DFT results

Co4Pd5PtNi2 (P1) by DFT-HSE06 (remark: doubtful: it includes the strain energy of another functional's geometry) → ΔE_mix vs. Cm Co₂Pd₃Ni and Cm Co₂Pt₃Ni 3.427 meV per atom
orthorhombic Ti₃CoRu₂Si₃ (Amm2) by SevenNet-0 (machine-learned potential) → shear modulus (VRH average) 39.32 GPa, VRH-averaged elastic modulus E 110.4 GPa, highest Gamma-point phonon wavenumber of the calculated cell 425.0 1/cm, ν (Hill average) 0.404, longitudinal sound speed in the polycrystalline material 6.152 km s⁻¹, isotropic aggregate V_S 2.464 km s⁻¹
cubic TiNb₂V (F-43m), (110) face, 4.5 Å film by SevenNet-0 (machine-learned potential) → surface formation energy 2.14 J m-2
tetragonal Rb₄IrO₄ (I4/m), (100) face, 8.2 Å film by r2SCAN+D3(BJ)-ATM (remark: not the ground state) → magnetization M 0.33 μB/atom
Ti3NbCo8 (Cm), neutral Ti vacancy (next to 12 Co, 3 Nb and 1 Ti), 36-atom cell, from the pure elements by DFT-r2SCAN → energy of formation 2.67 eV
orthorhombic FeBiO₄ (Cmmm) by HSE12 → magnetization M 0.83 μB/atom
orthorhombic Mg₁₄ZrAl (Amm2), Ag-on-Mg substitution (Ag_Mg) (site 5 of 7), 1 in 28 by AM05 (remark: doubtful: it includes the strain energy of another functional's geometry) → energy of substitution -0.40 eV
ilmenite cobalt titanium trioxide, (0001) face, 18.4 Å film by DFT-PBEsol → surface formation energy 0.91 J m-2
Ba2Pt3AgSn4 (P-4m2), neutral Sn-on-Pt antisite (5-fold site), 30-atom cell, from the pure elements by mBEEF (remark: doubtful: it includes the strain energy of another functional's geometry) → energy of formation 1.27 eV
tetragonal HfRh₂Al₅ (I4/mmm) by DFT-HSE06 (remark: doubtful: it includes the strain energy of another functional's geometry) → formation energy from the elements -0.88 eV atom⁻¹
rhombohedral Cu₂SnCl₆ (R-3), ultrathin sheet, 2 layers by r2SCAN+D3(BJ) → CBM depth below vacuum 5.05 eV
tetragonal rubidium perrhenate (RbReO₄) (I4₁/a), (001) face, 6.5 Å film by DFT-HSE06 → calculated band gap 6.06 eV
tetragonal RbMnP (P4/nmm), neutral Mn vacancy (V_Mn), 24-atom cell by DFT-PBEsol (remark: doubtful: the run may have ended in a false, metastable or unconverged electronic or spin state) → mean density of states in a window of roughly ±0.4 eV centred on E_F 0.703 states/eV per atom, electron spin polarization in an energy window around E_F -24.91 %, total spin magnetic moment of the cell 10.5 Bohr magnetons, largest on-site spin moment 2.335 Bohr magnetons
orthorhombic InPd₄Bi₃ (Imm2) by DFT-r2SCAN → mean density of states in a window of roughly ±0.4 eV centred on E_F 0.472 states/eV per atom, shear modulus (VRH average) 22.63 GPa, VRH-averaged elastic modulus E 63.12 GPa, ν (Hill average) 0.395, longitudinal sound speed in the polycrystalline material 3.428 km s⁻¹, isotropic aggregate V_S 1.431 km s⁻¹
trigonal SrLaIr (P3m1), neutral Ir vacancy (V_Ir), 27-atom cell, from the pure elements by DFT-PBEsol → energy of formation 0.55 eV
monoclinic MgCd₅SeTe₅ (Pm), Br-on-Se substitution (Br_Se), 1 in 4 by DFT-HSE06 (remark: doubtful: it includes the strain energy of another functional's geometry) → energy of substitution 1.04 eV
Zr2Si (I4/mcm), Mo substituting for Si, 1 in 8 by PET-MAD-S 1.6 (machine-learned potential) → energy of substitution 3.25 eV
trigonal Hf₂Ni₄ZnAl (P-3m1), Pb-on-Al substitution (Pb_Al), 1 in 4 by HISS → mean density of states in a window of roughly ±0.4 eV centred on E_F 0.432 states/eV per atom
monoclinic MgCdZn₂Se₄ (Cm) by DFT (LDA) (remark: doubtful: it includes the strain energy of another functional's geometry) → formation energy from the elements -0.74 eV atom⁻¹
hexagonal NbMoC₂ (P-62m) by r2SCAN+rVV10 → mean density of states in a window of roughly ±0.4 eV centred on E_F 0.550 states/eV per atom, ΔE_mix vs. P-6m2 MoC and P-6m2 NbC 13.25 meV per atom
monoclinic Ti₂Ta₃Si₄ (P2₁/c) by rMS-RPBEl → mean density of states in a window of roughly ±0.4 eV centred on E_F 0.417 states/eV per atom
orthorhombic copper metagermanate, Sb-on-Cu substitution (Sb_Cu), 1 in 8 by r2SCAN+D3(BJ)-ATM (remark: not the ground state) → energy of substitution 0.16 eV
trigonal Hf₂ZrSiC₄ (P3m1), Al-on-Si substitution (Al_Si), 1 in 4 by DFT-r2SCAN (remark: doubtful: the moment doesn't fit the electron count, so bands are partly filled on this k-mesh) → total spin magnetic moment of the cell 0.860 Bohr magnetons, largest on-site spin moment 0.195 Bohr magnetons
CsCl-type cobalt monosilicide by BEEF-vdW → mean density of states in a window of roughly ±0.4 eV centred on E_F 0.655 states/eV per atom, electron spin polarization in an energy window around E_F -45.62 %, largest on-site spin moment 0.583 Bohr magnetons